Computed values

With PBEsol, we obtain for Pb at a substitutional site (Pb_S) in S (space group #154) (1 in 54) a substitution energy of -0.12 eV. Calculations on a sheet of YCuMnTe3 (space group #63) (2 layers) with rVV10 yield a cleavage energy of 0.38 J/m². Calculations on W at the Nb position (W_Nb) in ZrTaNb2 (space group #123) (25% W) with TPSS yield a density of states within about 0.4 eV of the Fermi level of 1.412 states/eV per atom. With PBEsol, we obtain for the TiNb2Mo4Al(10-10) surface (space group #166) (5.2 Å film) a work function of 4.00 eV.